PBE0-D4//rev-vdW-DF2 run on solid In(C7H11N2)(Me)2 (C7H11N2 has SMILES CN(C)Cc1ccc[n-]1), molecular solid, P21/c, 4 f.u. per primitive cell, assumed isostructural with the aluminum analogue (remark: the same calculation in rev-vdW-DF2 missed its lab check on differences between like compounds; the real compound may be bridged, and far less volatile) finished: ΔE_sub (static, no vibrations) = 96.5 kJ/mol, ΔH_sub(298 K) estimated as ΔE_static − 2RT = 91.5 kJ/mol, D4 contribution to ΔE_sub (static) = 88.4 kJ/mol
PBE0-D4//rev-vdW-DF2 run on solid-state Ru(C₅H₅)(CO)₂Cl, molecular crystal, space group P21/c, Z = 4 in the primitive cell (remark: the same calculation in rev-vdW-DF2 missed its lab check on differences between like compounds) finished: ΔE_sub (static, no vibrations) = 97.0 kJ/mol, sublimation enthalpy ΔH_sub at 298 K = 91.5 kJ/mol, D4 contribution to ΔE_sub (static) = 74.5 kJ/mol
r2SCAN-D4//rev-vdW-DF2 run on the sublimation 1/2 Zn2(C10H24N3O)2(Me)2(s) → ZnC11H27N3O(g) (C10H24N3O has SMILES CN(C)CC([O-])(CN(C)C)CN(C)C), molecular crystal, space group P21/c, 2 formula units per primitive cell (remark: the same calculation in rev-vdW-DF2 missed its lab check on differences between like compounds) finished: ΔE_sub (static, no vibrations) = 153.2 kJ/mol, sublimation enthalpy ΔH_sub at 298 K = 147.8 kJ/mol
rev-vdW-DF2 run on sublimation 1/2 Al2(OtBu)6(s) → AlC12H27O3(g), molecular crystal, space group P-1, 1 formula unit per primitive cell, hypothetical packing copied from the In analogue, an ordered model of a disordered crystal (remark: this method missed its lab check on differences between like compounds; this functional's sublimation energies depend on the pseudopotentials) finished: ΔE_sub (static, no vibrations) = 203.8 kJ/mol, sublimation enthalpy ΔH_sub at 298 K = 199.5 kJ/mol
rev-vdW-DF2 run on the sublimation Mn2(C4H14NSi2)4(s) → Mn2(C4H14NSi2)4(g) (C4H14NSi2 has SMILES C[SiH](C)[N-][SiH](C)C), molecular crystal, space group P-1, 1 formula unit per primitive cell (remark: this method missed its lab check on differences between like compounds; the crystal's bond lengths may be wrong, to judge by measurements; this functional's sublimation energies depend on the pseudopotentials) finished: ΔE_sub (static, no vibrations) = 168.7 kJ/mol, ΔH_sub(298 K) estimated as ΔE_static − 2RT = 163.7 kJ/mol, intermolecular cohesive energy (molecules fixed in their crystal conformation) = 182.6 kJ/mol, ΔE_intra (crystal conformation → relaxed gas-phase conformation) = -13.9 kJ/mol
r2SCAN+rVV10//rev-vdW-DF2 run on the sublimation Ga3(NMe2)3H6(s) → Ga3(NMe2)3H6(g), molecular crystal, space group P21/c, 4 formula units per primitive cell (remark: the same calculation in rev-vdW-DF2 missed its lab check on differences between like compounds) finished: ΔE_sub (static, no vibrations) = 93.1 kJ/mol, sublimation enthalpy ΔH_sub at 298 K = 89.5 kJ/mol
PBE0-D4//rev-vdW-DF2 run on solid In(C9H19N)(C3HF6O)3 (C9H19N has SMILES CC1(C)CCCC(C)(C)N1, C3HF6O has SMILES [O-]C(C(F)(F)F)C(F)(F)F), molecular crystal, space group P21/c, 4 formula units per primitive cell (remark: the same calculation in rev-vdW-DF2 missed its lab check on differences between like compounds) finished: ΔE_sub (static, no vibrations) = 117.1 kJ/mol, sublimation enthalpy ΔH_sub at 298 K = 112.0 kJ/mol, D4 contribution to ΔE_sub (static) = 114.6 kJ/mol
PBE0-D4//rev-vdW-DF2 run on sublimation Ga2(OtBu)2(Me)2Cl2(s) → Ga2(OtBu)2(Me)2Cl2(g), molecular crystal, space group P21/c, Z = 2 in the primitive cell (remark: the same calculation in rev-vdW-DF2 missed its lab check on differences between like compounds) finished: ΔE_sub (static, no vibrations) = 100.2 kJ/mol, ΔH_sub(298 K) estimated as ΔE_static − 2RT = 95.3 kJ/mol, D4 contribution to ΔE_sub (static) = 96.2 kJ/mol
r2SCAN+rVV10//rev-vdW-DF2 run on sublimation 1/2 Ga2(C7H10F6NO2)2(Me)4(s) → GaC9F6H16NO2(g) (C7H10F6NO2 has SMILES COCCNCC([O-])(C(F)(F)F)C(F)(F)F), molecular solid, P21/c, 2 f.u. per primitive cell, assumed isostructural with the indium analogue (remark: the same calculation in rev-vdW-DF2 missed its lab check on differences between like compounds; the molecule's bonds changed as the crystal relaxed, so its structure may be wrong; the molecule's bonding changes as it leaves the crystal) finished: ΔE_sub (static, no vibrations) = 124.4 kJ/mol, ΔH_sub(298 K) estimated as ΔE_static − 2RT = 119.5 kJ/mol
r2SCAN+rVV10//rev-vdW-DF2 run on sublimation Cu4(C3H5O2)4(s) → Cu4(C3H5O2)4(g) (C3H5O2 has SMILES CCC(=O)[O-]), molecular crystal, P1̄, Z = 2 (primitive cell), ordered model of the disordered structure (remark: the same calculation in rev-vdW-DF2 missed its lab check on differences between like compounds; the crystal's bond lengths may be wrong, to judge by measurements) finished: ΔE_sub (static, no vibrations) = 212.6 kJ/mol, ΔH_sub(298 K) estimated as ΔE_static − 2RT = 207.6 kJ/mol
rev-vdW-DF2 run on sublimation Sb2Cl10(s) → Sb2Cl10(g) (SMILES [Cl][Sb-]1([Cl])([Cl])([Cl])[Cl+][Sb-]([Cl])([Cl])([Cl])([Cl])[Cl+]1), molecular crystal, space group P21/c, Z = 4 in the primitive cell (remark: this method missed its lab check on differences between like compounds; this functional's sublimation energies depend on the pseudopotentials) finished: ΔE_sub (static, no vibrations) = 121.5 kJ/mol, sublimation enthalpy ΔH_sub at 298 K = 116.5 kJ/mol, intermolecular cohesive energy (molecules fixed in their crystal conformation) = 122.1 kJ/mol, ΔE_intra (crystal conformation → relaxed gas-phase conformation) = -0.7 kJ/mol
r2SCAN+rVV10//rev-vdW-DF2 run on solid Ga(MeCN)Cl3, molecular crystal, space group P21/c (remark: the same calculation in rev-vdW-DF2 missed its lab check on differences between like compounds) finished: ΔE_sub (static, no vibrations) = 118.3 kJ/mol, sublimation enthalpy ΔH_sub at 298 K = 113.7 kJ/mol
rev-vdW-DF2 run on sublimation 1/2 Ga2(C8H18As)2(Et)4(s) → GaAsC12H28(g) (C8H18As has SMILES CC(C)(C)[As-]C(C)(C)C), molecular solid, P2/c, 2 f.u. per primitive cell, assumed isostructural with the indium analogue (remark: this method missed its lab check on differences between like compounds; this functional's sublimation energies depend on the pseudopotentials) finished: ΔE_sub (static, no vibrations) = 160.7 kJ/mol, sublimation enthalpy ΔH_sub at 298 K = 153.7 kJ/mol
r2SCAN-D4//rev-vdW-DF2 run on solid Y(C5Me5)2(C6H8N) (C6H8N has SMILES Cc1ccc(C)[n-]1), molecular crystal, space group P21/c, Z = 4 in the primitive cell (remark: the same calculation in rev-vdW-DF2 missed its lab check on differences between like compounds) finished: ΔE_sub (static, no vibrations) = 132.7 kJ/mol, ΔH_sub(298 K) estimated as ΔE_static − 2RT = 127.7 kJ/mol, D4 contribution to ΔE_sub (static) = 90.7 kJ/mol
rev-vdW-DF2 run on sublimation Cu2(C14H25N2O)2(s) → Cu2(C14H25N2O)2(g) (C14H25N2O has SMILES COC(=NC1CCCCC1)[N-]C1CCCCC1), molecular crystal, space group P21/c, Z = 2 in the primitive cell (remark: this method missed its lab check on differences between like compounds; this functional's sublimation energies depend on the pseudopotentials) finished: ΔE_sub (static, no vibrations) = 211.5 kJ/mol, sublimation enthalpy ΔH_sub at 298 K = 208.4 kJ/mol, intermolecular cohesive energy (molecules fixed in their crystal conformation) = 216.9 kJ/mol, ΔE_intra (crystal conformation → relaxed gas-phase conformation) = -5.4 kJ/mol
rev-vdW-DF2 run on solid Hf(C14H18Si2)(NEt2)2 (C14H18Si2 has SMILES C[Si]1(C)c2ccc[c-]2[Si](C)(C)c2ccc[c-]21), molecular solid, P21/c, 4 f.u. per primitive cell, assumed isostructural with the zirconium analogue (remark: this method missed its lab check on differences between like compounds; this functional's sublimation energies depend on the pseudopotentials) finished: ΔE_sub (static, no vibrations) = 147.6 kJ/mol, ΔH_sub(298 K) estimated as ΔE_static − 2RT = 142.6 kJ/mol, intermolecular cohesive energy (molecules fixed in their crystal conformation) = 155.3 kJ/mol, ΔE_intra (crystal conformation → relaxed gas-phase conformation) = -7.7 kJ/mol
r2SCAN-D4//rev-vdW-DF2 run on solid Ti(C7H7)(C5H5) (C7H7 has SMILES C1=CC=C[CH-]C=C1), molecular crystal, space group Pnma, 4 formula units per primitive cell, hypothetical packing copied from the Zr analogue (remark: the same calculation in rev-vdW-DF2 missed its lab check on differences between like compounds) finished: ΔE_sub (static, no vibrations) = 92.1 kJ/mol, sublimation enthalpy ΔH_sub at 298 K = 86.1 kJ/mol, D4 contribution to ΔE_sub (static) = 52.1 kJ/mol
PBE0-D4//rev-vdW-DF2 run on solid Pd(acac)2, molecular crystal, space group P21/c, 2 formula units per primitive cell (remark: the same calculation in rev-vdW-DF2 missed its lab check on differences between like compounds) finished: ΔE_sub (static, no vibrations) = 119.9 kJ/mol, sublimation enthalpy ΔH_sub at 298 K = 113.9 kJ/mol, D4 contribution to ΔE_sub (static) = 126.6 kJ/mol
PBE0-D4//rev-vdW-DF2 run on solid-state W(C₂H₄)₂(CO)₄, molecular crystal, space group Aea2, 2 formula units per primitive cell (remark: the same calculation in rev-vdW-DF2 missed its lab check on differences between like compounds) finished: ΔE_sub (static, no vibrations) = 74.6 kJ/mol, sublimation enthalpy ΔH_sub at 298 K = 69.0 kJ/mol, D4 contribution to ΔE_sub (static) = 80.3 kJ/mol
r2SCAN+rVV10//rev-vdW-DF2 run on solid Ga(C7H9O2)3 (C7H9O2 has SMILES CC(=O)C1=C([O-])CCC1), molecular solid, P21/c, 4 f.u. per primitive cell, assumed isostructural with the aluminum analogue (remark: the same calculation in rev-vdW-DF2 missed its lab check on differences between like compounds) finished: ΔE_sub (static, no vibrations) = 197.3 kJ/mol, ΔH_sub(298 K) estimated as ΔE_static − 2RT = 192.4 kJ/mol
PBE0-D4//rev-vdW-DF2 run on solid Ga(Me)3, molecular crystal, space group C2/c, Z = 8 in the primitive cell (remark: the same calculation in rev-vdW-DF2 missed its lab check on differences between like compounds) finished: ΔE_sub (static, no vibrations) = 58.3 kJ/mol, sublimation enthalpy ΔH_sub at 298 K = 50.6 kJ/mol, D4 contribution to ΔE_sub (static) = 52.6 kJ/mol
rev-vdW-DF2 run on solid Ir(C15H26P)(CO) (C15H26P has SMILES CCP(CC)CC[c-]1c(C)c(C)c(C)c1C), molecular crystal, space group P21/c, 4 formula units per primitive cell (remark: this method missed its lab check on differences between like compounds; this functional's sublimation energies depend on the pseudopotentials) finished: ΔE_sub (static, no vibrations) = 134.8 kJ/mol, ΔH_sub(298 K) estimated as ΔE_static − 2RT = 129.8 kJ/mol, intermolecular cohesive energy (molecules fixed in their crystal conformation) = 142.2 kJ/mol, ΔE_intra (crystal conformation → relaxed gas-phase conformation) = -7.4 kJ/mol
r2SCAN+rVV10//rev-vdW-DF2 run on solid Ru(cod)(C7H7F) (C7H7F has SMILES Cc1ccc(F)cc1), molecular crystal, P21/c, Z = 4 (primitive cell), ordered model of the disordered structure (remark: the same calculation in rev-vdW-DF2 missed its lab check on differences between like compounds) finished: ΔE_sub (static, no vibrations) = 120.3 kJ/mol, ΔH_sub(298 K) estimated as ΔE_static − 2RT = 115.3 kJ/mol
r2SCAN-D4//rev-vdW-DF2 run on solid C8H12Si (SMILES C=C[Si](C=C)(C=C)C=C), molecular solid, Pbca (No. 61), 8 formula units per unit cell (remark: the same calculation in rev-vdW-DF2 missed its lab check on differences between like compounds) finished: ΔE_sub (static, no vibrations) = 65.5 kJ/mol, sublimation enthalpy ΔH_sub at 298 K = 60.9 kJ/mol, D4 contribution to ΔE_sub (static) = 42.0 kJ/mol
r2SCAN+rVV10//rev-vdW-DF2 run on solid Ti(C11H19O4)2(NMe2)2 (C11H19O4 has SMILES CC(C)(C)OC(=O)C=C([O-])OC(C)(C)C), molecular crystal, space group P1̄, Z = 4 in the primitive cell (remark: the same calculation in rev-vdW-DF2 missed its lab check on differences between like compounds) finished: ΔE_sub (static, no vibrations) = 144.9 kJ/mol, ΔH_sub(298 K) estimated as ΔE_static − 2RT = 139.9 kJ/mol
r2SCAN+rVV10//rev-vdW-DF2 run on the sublimation Cu(O2CtBu)(s) → Cu(O2CtBu)(g), chain structure, space group P-1, 10 formula units per primitive cell (remark: the same calculation in rev-vdW-DF2 missed its lab check on differences between like compounds) finished: ΔE_sub (static, no vibrations) = 303.5 kJ/mol, ΔH_sub(298 K) estimated as ΔE_static − 2RT = 298.5 kJ/mol
r2SCAN-D4//rev-vdW-DF2 run on sublimation 1/4 Cu4(C3F5O2)4(s) → CuC3F5O2(g) (C3F5O2 has SMILES O=C([O-])C(F)(F)C(F)(F)F), molecular crystal, P1̄, Z = 2 (primitive cell), ordered model of the disordered structure (remark: the same calculation in rev-vdW-DF2 missed its lab check on differences between like compounds; the crystal's bond lengths may be wrong, to judge by measurements) finished: ΔE_sub (static, no vibrations) = 287.1 kJ/mol, sublimation enthalpy ΔH_sub at 298 K = 279.9 kJ/mol
r2SCAN-D4//rev-vdW-DF2 run on solid C3H6Cl6Ge3 (SMILES [Cl][Ge]1([Cl])[CH2][Ge]([Cl])([Cl])[CH2][Ge]([Cl])([Cl])[CH2]1), molecular solid, P1̄, 2 f.u. per primitive cell, assumed isostructural with the silicon analogue (remark: the same calculation in rev-vdW-DF2 missed its lab check on differences between like compounds) finished: ΔE_sub (static, no vibrations) = 101.8 kJ/mol, sublimation enthalpy ΔH_sub at 298 K = 97.2 kJ/mol, D4 contribution to ΔE_sub (static) = 63.3 kJ/mol
rev-vdW-DF2 run on solid Gd(C11H20NO2)3 (C11H20NO2 has SMILES COCCN=C(C)C=C([O-])C(C)(C)C), molecular crystal, space group P21/c, 4 formula units per primitive cell (remark: this method missed its lab check on differences between like compounds; this functional's sublimation energies depend on the pseudopotentials) finished: ΔE_sub (static, no vibrations) = 181.0 kJ/mol, ΔH_sub(298 K) estimated as ΔE_static − 2RT = 176.0 kJ/mol, intermolecular cohesive energy (molecules fixed in their crystal conformation) = 191.4 kJ/mol, ΔE_intra (crystal conformation → relaxed gas-phase conformation) = -10.4 kJ/mol
r2SCAN+rVV10//rev-vdW-DF2 run on solid Al(PMe3)Cl3, molecular crystal, space group P21/m, Z = 2 in the primitive cell (remark: the same calculation in rev-vdW-DF2 missed its lab check on differences between like compounds) finished: ΔE_sub (static, no vibrations) = 107.7 kJ/mol, sublimation enthalpy ΔH_sub at 298 K = 102.9 kJ/mol
r2SCAN-D4//rev-vdW-DF2 run on solid In(C7H9O2)3 (C7H9O2 has SMILES CC(=O)C1=C([O-])CCC1), molecular solid, P21/c, 4 f.u. per primitive cell, assumed isostructural with the aluminum analogue (remark: the same calculation in rev-vdW-DF2 missed its lab check on differences between like compounds) finished: ΔE_sub (static, no vibrations) = 173.3 kJ/mol, ΔH_sub(298 K) estimated as ΔE_static − 2RT = 168.3 kJ/mol, D4 contribution to ΔE_sub (static) = 103.8 kJ/mol
r2SCAN+rVV10//rev-vdW-DF2 run on solid Zr(C8H8F3)2Cl2 (C8H8F3 has SMILES FC(F)(F)CC[c-]1cccc1), molecular crystal, space group C2/c, Z = 2 in the primitive cell (remark: the same calculation in rev-vdW-DF2 missed its lab check on differences between like compounds) finished: ΔE_sub (static, no vibrations) = 169.1 kJ/mol, ΔH_sub(298 K) estimated as ΔE_static − 2RT = 164.1 kJ/mol